First-principles data

When the reaction butanal → butanal* (bound by its C and its O) on Cu2O(100) with 5.6 bridging OH per nm² (a model of copper's native oxide) (1.43 nm² cell) is calculated with optB88-vdW//r²SCAN+rVV10 (remark: not checked against measurements), the ΔE$_{rxn}$ (separated reactants → adsorbed products) is -0.82 eV.

We ran PBE0-D3(BJ)//ωB97X-D3(BJ) on gaseous AlMe(hfac)⁻ (singlet, anion of: (hexafluoroacetylacetonato)(methyl)aluminium) (remark: a ground state's spin is unsure) and found that its S–T gap E$_{triplet}$ − E$_{singlet}$ (without ZPVE) is 0.01 eV.

We ran r2SCAN on an O vacancy in amorphous Ga-Zn oxide (Ga:Zn = 1:5) (150-atom sample no. 2, Fermi level at the conduction band minimum, against ½O2) (remark: a learned potential made the glass; not checked against measurements; corrected for the glass's own relaxation) and found that its ΔE$_{f}$ of the most stable configuration among the sites, q = 0 is 2.66 eV.

We ran rev-vdW-DF2 on an ordered monolayer of the phosphonic acid C18H39O3P (R-PO(OH)2 → RPO3H* + H*, R = octadecyl, H* on a surface anion) on bare wurtzite ZnO(10-10) (3.98 molecules per nm², 2 per cell) (remark: not checked against measurements; a proton has passed between the heads, so the equation gives their average form) and found that its reaction energy per molecule relative to the uncoated surface and gas-phase molecules (negative = favorable) is -4.31 eV and its areal reaction energy ΔE/A (uncoated surface and gas as reference, ΔE < 0 favorable) is -17.1 eV/nm².

When 2D MoS$_{2}$ (one monolayer thick) after uptake of 11.5 Cl atoms per nm² (1.40 nm² cell) is calculated with r²SCAN+rVV10 (remark: a rebuilt layer, which a real surface needn't reach; from a provisional projection), the average ICOHP per intact Mo–S backbond prior to modification, for raised surface Mo coordinated to 5 added Cl is -3.46 eV and the average ICOHP(Mo–S) after modification over the back bonds that remain intact for a lifted surface Mo bound to 5 added Cl is -3.16 eV.

When the reaction Al(CH3CH(CH2)CH3)2(dmap)* → Al(CH3CH(CH2)CH3)2* + dmap* on Al-terminated θ-CuAl2(001) (dmap: 1-dimethylamino-2-propoxide) is calculated with rev-vdW-DF2 (remark: this method missed its lab check; the barrier may be too low, as DFT didn't follow the whole path; DFT didn't follow the whole path), the barrier height from the adsorbed reactant to the transition state is 0.79 eV and the transition-state level on the energy profile, with the gas-phase reactant as zero is -0.96 eV.

When the recoil ejection of Si(NH2) from the surface of rearranged form of amorphous Si3N4 with NH2 and NH (kick along the outward normal to the group Si(NH2) as a whole, which has 3 Si-N bonds to the surface and whose Si lies 2.25 Å below the highest atom, 1.16 nm² cell at 0 K, one trajectory after a recoil of 15.18 eV) is calculated with r²SCAN molecular dynamics (remark: a learned potential made the glass), the restoring force on Si(NH$_{2}$) at 132.42 fs is 3.51 eV/Å and the restoring force on Si(NH$_{2}$) at 186.79 fs is 0.66 eV/Å.

We ran ωB97M-V//PBE0-D3(BJ) on the gas-phase reaction VCl4 + H2O → VCl3(OH) + HCl (remark: not checked against measurements; the barrier from the reactants' complex may be much higher) and found that its enthalpy of activation, ΔH‡, at T = 298 K for a single step, with separated reactants as the zero of enthalpy is 38.7 kJ/mol, its one-step free-energy barrier at T = 298 K and p = 1 bar, measured from the isolated reactants is 80 kJ/mol, its one-step free-energy barrier at T = 500 K and p = 1 bar, measured from the isolated reactants is 108 kJ/mol and its one-step free-energy barrier at T = 700 K and p = 1 bar, measured from the isolated reactants is 136 kJ/mol.

When a wurtzite-phase Al$_{0.67}$Sc$_{0.33}$N(0001) layer between two platinum (111) contacts held at the same potential (8 cation planes thick, ordered alloy with zigzag chains of the rarer cation, fcc Pt strained to fit the film, abrupt single-domain model, with Si in place of all the outermost cations at its top interface, polarized toward the top interface) is calculated with r²SCAN+rVV10 (remark: not checked against measurements), the avg. out-of-plane polar cation–anion offset (bulk) is 0.50 angstrom.

We ran ωB97M-V//r²SCAN+rVV10 with a CCSD(T) cluster correction on the reaction SiH4(g) + H* → SiH3* + H2(g) (exchange with a surface group; the molecule's Si atom gives one of its own H atoms to the leaving group, and takes the surface's) at a surface Si atom on hydrogen-passivated silicon (001) 2×1 surface at −3.0% strain parallel to the surface (2.22 nm² cell) (remark: not checked against measurements) and found that its adsorption energy before reaction (negative if bound) is -0.18 eV, its reaction energy ΔE, separated reactants → separated products is -0.13 eV, its reaction energy from separated reactants to adsorbed products, before desorption is -0.19 eV and its energy needed to release the adsorbed product into the gas phase is 0.06 eV.

When polar orthorhombic (Pca21) HfO2 with Lu on 3.12% of the cation sites and Nb on 3.12% of the cation sites (stress-free, one quasi-random Hf30LuNbO64 cell, uniform polarization reversal with the polar and spacer layers swapping roles) is calculated with r²SCAN+rVV10, the average relative displacement of anions and cations on polarization reversal is 0.571 angstrom and the Z* of an anion averaged over its travel is -1.95 e.

When an O atom (neighbours Ga at 1.81 Å (which has 4 O), Zn at 1.97 Å (5 O), In at 2.05 Å (4 O); 3.57 Å from the defect) at an O vacancy holding one H (charge 0; as H on metal; the missing O was bonded to 2 In, 1 Ga and 1 Zn; nearest metals In at 1.6 Å, Ga at 2.3 Å, Zn at 2.3 Å, In at 2.4 Å and Ga at 3.4 Å) in a-InGaZnO$_{4}$ obtained at a quenching rate of 3 K ps⁻¹ is calculated with r2SCAN (remark: not checked against measurements; a learned potential made the glass; it may ionize in a larger cell; this form is never the stable one in HSE06), the ¹⁷O a$_{iso}$ is -53.1 MHz, the smallest-magnitude principal value of the ¹⁷O hyperfine tensor is -41.4 MHz, the ¹⁷O hyperfine principal value (intermediate in magnitude) is -41.7 MHz and the largest-magnitude principal value of the ¹⁷O hyperfine tensor is -76.0 MHz.

We ran ωB97M-V/SMD//B3LYP-D4 with no outer waters on the aqueous conversion of [Cu(C6H5N3)(H2O)2]⁺ (distorted T-shaped, singlet, ligand bound by 1 ring N, protonated at ring N) to [Cu(C6H5N3)(H2O)3]⁺ (tetrahedral, singlet, ligand bound by 1 ring N, protonated at ring N) (balanced by liquid water; ligand, in any protonation state: benzotriazole) (remark: not checked against measurements) and found that its standard free energy change ΔG° at 25 °C is 8.5 kJ/mol.

When a single Au adatom at an A step (with a square microfacet) of Au(111) is calculated with r²SCAN+rVV10 (remark: this method missed its lab check on barriers), the diffusion barrier for hops on the terrace above the step is 0.134 eV, the diffusion barrier for hopping along the lower step edge is 0.489 eV, the step-descent barrier by hopping, from the upper step edge is 0.287 eV, the Ehrlich–Schwoebel barrier for hopping (step-descent saddle energy minus terrace saddle energy) is 0.004 eV, the energy barrier for an adatom at the upper step edge to descend by exchange with a step-edge atom is 0.208 eV and the saddle-point energy for step descent by exchange relative to the terrace-diffusion saddle point is -0.075 eV.

We ran HSE06 on a Cr interstitial in Al$_{7}$InN$_{8}$ (Cm) (an ordered alloy, with the pure elements as reservoirs) (remark: a lower state may be missing; a hybrid suits this metal reservoir poorly; not checked against measurements) and found that its formation energy ΔE$_{f}$ with the Fermi level at the center of the bandgap is 4.23 eV, its thermodynamically stable charge state at E$_{F}$ = E$_{VBM}$ + E$_{g}$/2 is 2 e, its E$_{f}$(q = +3, E$_{F}$ = E$_{VBM}$) is -2.17 eV, its E$_{f}$(q = +2, E$_{F}$ = E$_{VBM}$) is -0.32 eV and its E$_{f}$(q = +1, E$_{F}$ = E$_{VBM}$) is 2.48 eV.

We ran r²SCAN+rVV10 on the band of the C-C stretch of CH bonded to two C and Hf (mixed with the bend of CH bonded to two C and Hf; the 2nd highest in wavenumber of 4 such; 2 modes per cell) at the reacting site after the step O-H* + Hf(MeCp)2Me(OMe) → O-Hf(MeCp)2(OMe)* + CH4 on hydroxylated (0001) surface of α-Al$_{2}$O$_{3}$ at a bridging OH coverage of 15.3 nm⁻² (1.4 nm² cell) (remark: such values missed their lab check in r2SCAN+rVV10; the product may have lower forms) and found that its min. harmonic freq. in the band is 1391 cm⁻¹ and its highest harmonic frequency in the band is 1418 cm⁻¹.

We ran r2SCAN on STO (Pm$\bar{3}$m) (cubic perovskite structure, in shear on (001) along [100], other stresses relaxed) (remark: in r2SCAN the structure is unstable, or nearly so, even before it's strained) and found that its ΔV/V$_{0}$ at shear strain γ = 1.4% is 0.0 %, its ΔV/V$_{0}$ at shear strain γ = 3.5% is 0.0 %, its ΔV/V$_{0}$ at shear strain γ = 7% is 0.1 %, its ΔV/V$_{0}$ at shear strain γ = 10.5% is 0.2 %, its ΔV/V$_{0}$ at shear strain γ = 14% is 0.5 % and its ΔV/V$_{0}$ at shear strain γ = 17.5% is 0.8 %.

We ran PBEsol on r²SCAN+rVV10 geometries on a rutile cell of 8 TiO$_{2}$ formula units with 4 Ti replaced with La and 2 O atoms removed (lowest arrangement found, stress-free, space group Cc, the ideal rutile cell's axes a ≤ b) (remark: not checked against measurements; the rutile cell is probably only metastable; the rutile cell is partly reconstructed) and found that its ⟨Z*$_{aa}$⟩ of O is -2.50 e, its mean oxygen dynamical effective charge along the b axis is -2.50 e and its Born effective charge along c averaged over all O ions is -2.69 e.

We ran B2GP-PLYP-D3(BJ)//ωB97X-D3(BJ) on the gas-phase dipolar dissociation e⁻ + GeH$_{2}$F → GeH$_{2}$⁺ (ion–neutral complex) + F⁻ + e⁻ (remark: not checked against measurements) and found that its thermochemical threshold at 0 K is 9.63 eV.

We ran HISS + transition-state theory with a kT/h prefactor on an O vacancy near the interface of amorphous HfO2 on amorphous InGa3Zn2O8 (1.0 Å into the amorphous HfO2 from interface 1, total charge +2, reaction: H in the O vacancy + H on a nearby anion → the vacancy + H2) (remark: one path at one site in one model; the H2 is bound to the site; the reactants have a lower arrangement; not checked against measurements) and found that its log₁₀ of the forward reaction rate (s⁻¹) including zero-point energy at 125 °C is 4.9 and its log₁₀ of the forward reaction rate (s⁻¹) including zero-point energy at 400 °C is 8.4.

When the band of the antisymmetric deformation of CH3 bonded to O (mixed with the antisymmetric deformation of CH3 bonded to C; 2 modes per cell) at the reacting site after the step O-H* + Hf(MeCp)2Me(OMe) → O-Hf(MeCp)2(OMe)* + CH4 on low-cristobalite SiO$_{2}$(101) (single-silanol coverage: 4.9 nm⁻²) (1.6 nm² cell) is calculated with PBEsol (remark: not checked against measurements; the product may have lower forms), the infrared intensity I$_{⊥}$ (per cell, field perpendicular to the surface plane) is 0.4 km/mol.

We ran RPBE//rev-vdW-DF2 on the reaction W(CH3)4* → W(CH3)3* + CH3* on W(110) (remark: this method puts whole depositions too far uphill) and found that its reaction energy with each species adsorbed separately is -0.88 eV.

We ran rev-vdW-DF2 on the elementary step *Al(N(CH$_{3}$)$_{2}$)2I → *Al(N(CH$_{3}$)$_{2}$)I + *N(CH$_{3}$)$_{2}$ over the Al-terminated Al$_{3}$Ta (110) facet and found that its breaking Al-N bond distance at the TS is 2.91 angstrom, its modulus of the imaginary harmonic frequency of the transition structure on a rigid slab is 174 cm⁻¹, its net Bader charge of the adsorbate at the transition state is -1.19 e and its ZPE correction to the forward barrier is -0.05 eV.

We ran r²SCAN+rVV10 + transition-state theory with a kT/h prefactor on silicon dangling bond with two N neighbors and one O neighbor, near the interface between Si(001) and Si$_{2}$N$_{2}$O (3.4 Å into the amorphous Si2N2O from interface 2, total charge 0, reaction: Si-H + HF → Si-F + H2) (remark: one path at one site in one model; the reactants have a lower arrangement; not checked against measurements) and found that its log₁₀ of the forward reaction rate (s⁻¹) including zero-point energy at 125 °C is -3.1 and its log₁₀ of the forward reaction rate (s⁻¹) including zero-point energy at 400 °C is 3.7.

When a 2-atom Pt cluster on Pt(111) (lowest heaped or upright form) is calculated with r²SCAN+rVV10 (remark: the program warned about an electronic state), the shortest Pt-Pt distance in the cluster is 2.30 angstrom, the min. distance to a surface platinum atom is 2.53 angstrom, the total Bader charge of the cluster is -0.07 e, the net spin magnetisation of the cluster by Hirshfeld partitioning is 0.6 Bohr magnetons and the adhesion energy relative to the free cluster frozen in its supported geometry (positive = bound) is 3.98 eV.

We ran rev-vdW-DF2 on the reaction H2* → 2 H* on Ru(10-15) precovered with 2.4 (EtCp) per nm² (1.69 nm² cell) (remark: this method missed its lab check on clean surfaces' barriers) and found that its activation energy of the reverse reaction from the separately adsorbed products is 0.81 eV and its transition-state level on the energy profile, with the gas-phase reactant as zero is -0.23 eV.

We ran RPBE//rev-vdW-DF2 on NH$_{3}$ on the (110) surface of molybdenum precovered with 12.5 NH species per nm² (1.12 nm² cell) (remark: the same calculation in rev-vdW-DF2 missed its lab check on clean surfaces) and found that its chemisorption or physisorption energy (negative if bound) is 0.09 eV and its change in adsorption energy relative to the clean surface (positive = weaker binding) is 0.76 eV.

We ran r2SCAN on an O atom (bonded to 1 In, 2 Ga and 1 Zn; 3.82 Å from the defect) at an O vacancy holding one H (charge +1; as H on metal; the missing O was bonded to 1 In, 1 Ga and 1 Zn; nearest metals Ga at 1.7 Å, Zn at 1.9 Å, In at 2.9 Å, Zn at 3.5 Å and Ga at 3.5 Å) in amorphous In-Ga-Zn oxide (In:Ga:Zn = 1:2:1) (remark: not checked against measurements; a learned potential made the glass; includes a lasting rearrangement of the glass; without the cell's charged background, about 0.2 eV higher per unit of positive charge; with the core hole its sign may differ) and found that its initial-state O 1s binding energy relative to the average for oxygen in the defect-free film is -0.04 eV and its O 1s binding energy shift without final-state effects, relative to the same atom in the absence of the defect is 0.06 eV.

When an O atom (bonded to 3 In and 1 Zn; 2.88 Å from the defect) at interstitial H (charge -1; as H on metal; nearest metals In at 1.8 Å, In at 2.0 Å, Zn at 3.0 Å, Zn at 3.0 Å and Zn at 3.2 Å) in amorphous InGaZnO_x (In/Ga/Zn molar ratio 1/1/4) is calculated with LAK on r²SCAN geometries (remark: such values missed their lab check; a learned potential made the glass; usually not the lowest form at this charge; includes a lasting rearrangement of the glass), the C_Q (e²qQ/h) of ¹⁷O is 2.20 MHz.

When gaseous VF4 (name: vanadium tetrafluoride) is calculated with ωB97M-V//ωB97X-D3(BJ) (remark: a structure keeps a stray imaginary mode), the E(cation, optimized) − E(cation, neutral geometry) is -0.53 eV and the anion relaxation energy (E$_{relaxed}$ − E$_{neutral}$ geometry) is -0.88 eV.

When the gas-phase reaction BMeCl2 → BCl2 + Me is calculated with a collision-limit estimate on CCSD(T)//PBE0-D3(BJ) (remark: not checked against measurements), the upper limit of log10 k∞ (k∞ in s⁻¹) at 200 °C is -30.0, the upper limit of log10 k∞ (k∞ in s⁻¹) at 300 °C is -21.6 and the upper limit of log10 k∞ (k∞ in s⁻¹) at 400 °C is -15.6.

We ran ωB97M-V/SMD//B3LYP-D4 with no outer waters and a literature proton hydration energy on the aqueous equilibrium [Ge(HO2)(OH)4]⁻ + H2O ⇌ [Ge(HO2)(OH)5]²⁻ + H⁺ (ligand, in any protonation state: peroxide) (remark: this method missed its lab check; the method's mean absolute error on like measurements is 4.1 log units) and found that its ionisation constant pKa at 25 °C is 17.0 and its standard molar Gibbs energy of reaction at 25 °C is 97.3 kJ/mol.